Computed values

1. Mo₃NS₅Se₆Ta₃, atomically thin sheet, close pair: DFT (LDA) (remark: doubtful: it includes the strain energy of another functional's geometry) defect–defect interaction energy (negative if attractive) -0.581 eV
2. Co₆Ge₅Mn₆W (space group #189), far pair: BEEF-vdW (remark: doubtful: it includes the strain energy of another functional's geometry) defect–defect interaction energy (negative if attractive) 0.030 eV
3. In7FeSe8 (space group Cm), far pair: rVV10 (remark: doubtful) defect–defect interaction energy (negative if attractive) -0.273 eV
4. Al₂Mg₄N₇SeTa₂ (space group #9), middle pair: r2SCAN+D3(BJ)-ATM (remark: doubtful: it includes the strain energy of another functional's geometry) defect–defect interaction energy (negative if attractive) -0.600 eV